Simulation summary

According to PBEsol (partly with r2SCAN force constants) + T-matrix and Boltzmann transport, the O vacancy in tetragonal rutile stannic oxide (+2 charge state, 1 × 10²⁰ defects per cm³, excluding scattering by free carriers, isotropic average) (remark: the same calculation in r2SCAN missed its lab check on dopants that give free carriers; the defect's scattering is probably a little low; a lower structure may have been missed; this charge state may not be the stable one) has a decrease in the lattice contribution to the thermal conductivity at room temperature of 27 % and an additional thermal resistivity at room temperature of 9.5 m K/kW.

According to PBEsol (partly with r2SCAN force constants) + T-matrix and Boltzmann transport, the Mg_Al defect in wurtzite aluminium nitride [P63mc] (-1 charge state, 1 × 10²⁰ defects per cm³, excluding scattering by free carriers, isotropic average) (remark: the same calculation in r2SCAN missed its lab check on dopants that give free carriers; the defect's scattering is probably a little low) has a decrease in the lattice contribution to the thermal conductivity at room temperature of 20 % and an additional thermal resistivity at room temperature of 0.78 m K/kW.

At the r2SCAN + T-matrix and Boltzmann transport level, the C_O defect in wurtzite zinc(II) oxide (charge q = 0, 2S = 2, n_def = 1×10²⁰ cm⁻³, direction-averaged) (remark: this method missed its lab check; leaves out scattering by the defect's spin or reorientation; the change in the bonds probably reaches beyond the atoms calculated) shows a decrease in the lattice contribution to the thermal conductivity at room temperature of 25 % and an additional thermal resistivity at room temperature of 7.0 m K/kW.

At the r2SCAN + T-matrix and Boltzmann transport level, Se on Ge's site in diamond-cubic Ge [Fd-3m] (charge +1, 1 unpaired electron, no free-carrier scattering, 1e20 defects/cm³) (remark: this method missed its lab check on dopants that give free carriers; leaves out scattering by the defect's spin or reorientation; sensitive to a small gap between the defect's levels) shows a decrease in the lattice contribution to the thermal conductivity at room temperature of 39 % and an additional thermal resistivity at room temperature of 11 m K/kW.

At the HSE06 (partly with r2SCAN force constants) + T-matrix and Boltzmann transport level, the Bi_As defect in zinc blende gallium(III) arsenide [F-43m] (defect conc. 1E20/cm³, charge 0) (remark: the same calculation in r2SCAN missed its lab check) shows a decrease in the lattice contribution to the thermal conductivity at room temperature of 45 % and an additional thermal resistivity at room temperature of 17 m K/kW.

At the PBEsol (partly with r2SCAN force constants) + T-matrix and Boltzmann transport level, the Ru_Si defect in diamond cubic elemental silicon [Fd-3m] (defect conc. 1E20/cm³, charge 0) (remark: the same calculation in r2SCAN missed its lab check; from a small supercell, whose images affect the defect strongly) shows a decrease in the lattice contribution to the thermal conductivity at room temperature of 49 % and an additional thermal resistivity at room temperature of 7.4 m K/kW.

According to r2SCAN + T-matrix and Boltzmann transport, the Ca_Hf defect in m-hafnium dioxide (-2 charge state, 1 × 10²⁰ defects per cm³, excluding scattering by free carriers, isotropic average) (remark: this method missed its lab check on dopants that give free carriers; the defect's scattering is probably a little low; the host's anharmonic force constants fit less well than usual) has a decrease in the lattice contribution to the thermal conductivity at room temperature of 12 % and an additional thermal resistivity at room temperature of 10 m K/kW.

According to HSE06 (partly with r2SCAN force constants) + T-matrix and Boltzmann transport, the H_O defect in monoclinic zirconium oxide (threefold-coordinated O site, +1 charge state, free-carrier scattering neglected, defect concentration 1×10²⁰ cm⁻³, directionally averaged) (remark: the same calculation in r2SCAN missed its lab check on dopants that give free carriers; the defect's scattering is probably a little low; the host's anharmonic force constants fit less well than usual) has a decrease in the lattice contribution to the thermal conductivity at room temperature of 4.7 % and an additional thermal resistivity at room temperature of 4.4 m K/kW.